| formula | symmetry | theory | CIE L* | a* (CIELAB colour) | CIELAB b* | CIELAB chroma |
|---|---|---|---|---|---|---|
| Mg4NiAg3 | P4/mmm | r2SCAN | 86 | 0.00 | -7 | 7 |
| ZrPt4Zn3 | Pmma | r2SCAN | 77 | 4 | 3 | 4 |